DFT-r2SCAN run on Ge3HfO8 in C2/m, monoclinic finished: G_Hill = 131.1 GPa, Young's modulus (Voigt–Reuss–Hill average) = 333.4 GPa, Poisson's ratio νH in the Hill approximation = 0.272, polycrystalline longitudinal elastic wave velocity vl = 7.631 km/s, aggregate shear-wave velocity VS = 4.269 km/s
DFT-r2SCAN run on CoLaO3 in Imma, orthorhombic finished: lowest optical phonon frequency at Γ (imaginary shown as negative) = 55.16 1/cm
DFT-r2SCAN run on Zr4Ta4ZnAu3 in I4mm finished: average DOS within approximately ±0.4 eV of the Fermi level = 0.796 states/eV per atom
SOGGA run on Ni2PtTi in P4/mmm, tetragonal finished: average DOS within approximately ±0.2 eV of the Fermi level = 0.300 states/eV per atom, Fermi-surface average of vF = 2.524 10⁵ m/s, G_Hill = 125.3 GPa, Young's modulus (Voigt–Reuss–Hill average) = 319.9 GPa, elastic modulus C11 = 366.4 GPa, elastic modulus C12 = 180.0 GPa
DFT-PBEsol run on L21 Co2MnSn, +1.5% biaxial strain in the (001) plane (remark: without LO-TO splitting) finished: highest Γ-point phonon frequency = 244 1/cm
r2SCAN+rVV10 run on Cs2O4Te in I4/mmm, tetragonal (remark: doubtful: it includes the strain energy of another functional's geometry) finished: E_f = -1.6 eV per atom
r2SCAN+D3(BJ) run on Br2CdCl2Cs2 in I4/mmm, tetragonal finished: lowest optical phonon frequency at Γ (imaginary shown as negative) = 40.59 1/cm, ⟨ε∞⟩ = 2.946, directionally averaged long-wavelength refractive index = 1.716, ne − no = 0.005
DFT-HSE06 run on CoNi5 in P-6m2, hexagonal finished: calculated band-gap energy = 0.0 eV
PET-OMat-S (machine-learned potential) run on Cd5STe4 in R3m finished: lowest optical phonon frequency at Γ (imaginary shown as negative) = 21.25 1/cm
PET-OMAD-S (machine-learned potential) run on CaMgPd2Ge2 in P-3m1 finished: atomic volume = 18 A^3/atom
DFT-PBEsol run on AlH6KLiNa in F-43m, cubic finished: average electron effective mass = 0.51 m₀
DFT-PBEsol run on RbCuTe in P63/mmc finished: average electron effective mass = 0.10 m₀